Calculated properties

Crystal; Functional; Remark; Point-defect segregation energy from bulk CuAl2 (negative if exothermic) [eV]
diffusion of the interstitial C along the (101)[010] symmetric tilt grain boundary in θ-CuAl2; PBEsol; "not checked against measurements; a lower structure of the clean boundary exists"; -0.62